Calculated properties

wurtzite GaN [P63mc], Sn on Ga's site next to a vacancy of Ga, charge 0, spin 1, about Cs symmetry, nucleus: Sn with 4 N at 1.98 to 2.11 Å, part of the defect, 4.62 Å from the atom with the most spin | DD-PBE0 on HSE06 geometries (remark: the isotropic part lacks core polarization) | isotropic component of the tin-119 hyperfine tensor 16.0 MHz | anisotropic ¹¹⁹Sn hyperfine coupling constant b (A∥ = a + 2b) -0.89 MHz
rutile SnO$_{2}$, Al at the Sn position adjacent to Al at the Sn position, charge 0, spin 1, about C1 symmetry, nucleus: Sn with 6 O at 2.02 to 2.23 Å, 3.74 Å from the atom with the most spin | PBEsol on HSE06 geometries (remark: not a gapped ground state in this method; the isotropic part lacks core polarization) | isotropic component of the tin-119 hyperfine tensor 67.3 MHz | anisotropic ¹¹⁹Sn hyperfine coupling constant b (A∥ = a + 2b) 2.16 MHz
monoclinic HfO$_{2}$ [No. 14], Nb at the Hf position adjacent to Sn at the Hf position, charge -2, spin 1/2, about C1 symmetry, nucleus: Sn with 3 O at 2.15 to 2.25 Å, part of the defect, 3.22 Å from the atom with the most spin | PBEsol on HSE06 geometries (remark: the isotropic part lacks core polarization) | isotropic component of the tin-119 hyperfine tensor 297 MHz | anisotropic ¹¹⁹Sn hyperfine coupling constant b (A∥ = a + 2b) -1.92 MHz
zinc-blende Si$_{0.5}$Ge$_{0.5}$, Sn at the Ge position adjacent to a missing Si atom, an ordered alloy, charge -1, spin 1/2, about Cs symmetry, nucleus: Sn with 3 Si at 2.73 Å and 3 Ge at 2.94 to 3.02 Å, part of the defect, 3.02 Å from the atom with the most spin | DFT-HSE06 (remark: sensitive to the k-mesh; rough, as it's sensitive to the k-mesh; the isotropic part lacks core polarization) | isotropic component of the tin-119 hyperfine tensor 311 MHz | anisotropic ¹¹⁹Sn hyperfine coupling constant b (A∥ = a + 2b) -23.1 MHz